According to HSE06, a Ge vacancy defect near the (001) Ge/GeO2 interface (Δz = 5.1 Å into Ge from interface 1, site with coordination 4 (all Ge)) (remark: one site in one model; not converged with the cell's size; this method missed its lab check) has a transition level above valence band of Ge (0/-1) of 0.15 eV, a transition level below conduction band of Ge (0/-1) of 0.52 eV, a transition level above valence band of amorphous GeO2 (0/-1) of 3.68 eV, a transition level below conduction band of amorphous GeO2 (0/-1) of 1.50 eV, a transition level above valence band of Ge (-1/-2) of 0.23 eV and a transition level below conduction band of Ge (-1/-2) of 0.43 eV.

At the r2SCAN level, a Ge vacancy near the interface of Al2O3 on Ge(001) (7.6 Å into the Ge from interface 1, the upper (001) face of Ge against Al2O3, at a site bonded to 4 Ge) (remark: one site in one model; one charge is only metastable; a nearby site is lower; a lower state of another sort isn't counted; not converged with the cell's size; the same calculation in HSE06 missed its lab check) shows a transition level above valence band of Ge (-2/-3) of 0.46 eV.